Computed values

| compound | space group | system | method | E$_{vac}$ − E$_F$ [eV] |
|---|---|---|---|---|
| Ag6Cu | R-3 | (11-20) surface, 7.5 Å film | r2SCAN | 4.00 |
| Ru2CuAl3 | P4/nmm | (100) surface, 10.6 Å film | r2SCAN+SOC | 4.88 |
| V$_2$Mo | - | film with its surfaces parallel to the (110) planes, roughly 11 Å in thickness, outermost V sites occupied by Si | HSE12s | 4.19 |
| Pt$_2$NiZn | I4/mmm | (100) surface plane, 7.8 Å thin film | TM | 5.06 |